{"compound": "Si0.5Ge0.5(100)-(2×1), with one F on each dimer atom", "system": "etch step (*Si)2(*SiF)GeF + HF(g) → (*Si)2GeF2 + *SiHF (HF breaking the Ge-Si dimer bond), initial first coordination shell of one Ge: F at 1.74 Å and Si at 2.40, 2.41, 2.46 Å, in-plane cell area 1.22 nm²", "method": "transition-state theory on rev-vdW-DF2//r²SCAN+rVV10", "remark": "r2SCAN+rVV10 missed its lab check on barriers; one random arrangement of the alloy", "log10 of the rate of crossing the barrier in s⁻¹ (from the gas at 1 Torr, per free site, 25 °C)": -14.4, "log10 of the rate of crossing the barrier in s⁻¹ (from the gas at 1 Torr, per free site, 250 °C)": -6.9, "log10 of the rate of crossing the barrier in s⁻¹ (from the gas at 1 Torr, per free site, 600 °C)": -2.8, "log10 of the rate constant of crossing the barrier in s⁻¹ (from the adsorbed state, 25 °C)": -9.5, "log10 of the rate constant of crossing the barrier in s⁻¹ (from the adsorbed state, 250 °C)": 0.2, "log10 of the rate constant of crossing the barrier in s⁻¹ (from the adsorbed state, 600 °C)": 5.3}
{"compound": "gaseous Bi(NH2)", "system": "name: amidobismuth", "method": "ωB97M-V without VV10//ωB97X-D3(BJ)", "dipole moment [D]": 1.09}
{"compound": "amorphous SiO2 surface bearing 4.1 OH groups per nm²", "system": "reaction O-H* + Mo(NtBu)2(NMe2)2 → O-Mo(NtBu)2(NMe2)* + HNMe2 (Mo(NtBu)2(NMe2)2 = bis(tert-butylimido)bis(dimethylamido)molybdenum) at a full inhibitor layer of bis(dimethylamino)dimethylsilane (bound by SiMe2(NMe2)2 + H* → SiC4H12N* + C2H7N; 2.1 per nm²), less one molecule per cell,, 1.45 nm² supercell", "method": "r²SCAN+rVV10", "remark": "not checked against measurements; from a constrained structure, not a true saddle; one patch of a glass that a learned potential made; the reference layer relaxed to a lower form; the slab has a lower form", "transition-state energy (relative to the separated reactants) [eV]": -0.50, "activation barrier (from the adsorbed state) [eV]": 0.38}
{"compound": "bare monoclinic ZrO2(-111)", "system": "ordered monolayer of the phosphonic acid C12H27O3P (R-PO(OH)2 → RPO3H* + H*, R = dodecyl, H* on a surface anion)", "method": "optB88-vdW on rev-vdW-DF2 geometries", "remark": "this kind of calculation missed its lab check; at one density or more, a proton has passed between the heads, so the equation gives their average form; at one density or more, protons moved, so the layer isn't quite the equation's product", "packing density with the lowest energy per molecule (out of 2.25 and 4.51) [molecules/nm²]": 2.25}